First-principles data

Task: estimate the PBEsol ΔSCF on r²SCAN geometries result for the (Vac(Cd) + I(Te)) complex in cadmium telluride CdTe (charge -1, atom: Te with 3 Cd at 2.77 to 2.79 Å, 2.5 Å from the defect) (remark: such values missed their lab check, which had only other elements).
Answer: binding-energy shift of the Te 3d photoemission peak from its position in the defect-free material -0.65 eV

Task: estimate the HSE06 ΔSCF on r²SCAN geometries result for the (Te(Si) + Pt(Si)) complex in Si (charge 0, atom: Te with 1 Pt at 2.57 Å and 3 Si at 2.57 Å, part of the defect) (remark: such values missed their lab check, which had only other elements; the ground state's spin is unsure; one k-point can split like atoms by about 0.3 eV).
Answer: Te 3d BE shift referenced to the tellurium-on-silicon defect with charge +2 -1.12 eV